With r2SCAN+rVV10, we obtain for rhombohedral GaPb2SbO6 in R3 a mean atomic volume of 12.4 Å³ per atom.

Calculations on orthorhombic Ni6MnCa2 in Imm2 with DFT-r2SCAN yield a mean atomic volume of 14.1 Å³ per atom.